Calculated properties

With optB88-vdW, we obtain for AlC2GaMn6 (Fm-3m, no. 225) (FM state) a net magnetization of 0.77 μB/atom.
With DFT (LDA), we obtain for a sheet of HfVS4 (-1.6% uniaxial strain in its plane, at right angles to a shortest lattice vector) a net magnetization of 0.13 μB/atom.
Calculations on BrF3 (Cmc2_1, no. 36) (biaxially strained by +0.5% in the (001) plane) with HSE06@PBE yield a calculated energy band gap of 3.76 eV.
With vdW-DF-cx, we obtain for MoSeTe3Ti (P3m1, no. 156) (-3% [11-20] uniaxial strain) (remark: doubtful) an average DOS within approximately ±0.2 eV of the Fermi level of 0.326 states/eV per atom.